DFT results

Ta2W2S3Se5 (P3m1), neutral S vacancy (site 2 of 3), 36-atom cell, from the pure elements by rVV10 => formation energy E$_{f}$ 3.70 eV
Cu3AsS2Se2 (Fmm2), Ge substituting for As, 1 in 4 by DFT (PBEsol) => density of electronic states g(E) within roughly 0.4 eV on either side of the Fermi level 0.370 states/eV per atom
CrSc$_{6}$Te$_{2}$ (P-62m, No. 189), $\mathrm{Se_{Te}}$, 1 in every 6 substituted by DFT (PBEsol) => density of electronic states g(E) within roughly 0.4 eV on either side of the Fermi level 0.809 states/eV per atom
Co (R-3m), (0001) surface, 14.7 Å film by DFT (r2SCAN) => density of electronic states g(E) within roughly 0.2 eV on either side of the Fermi level 0.793 states/eV per atom, maximum spin magnetic moment on a single atom 2.127 μB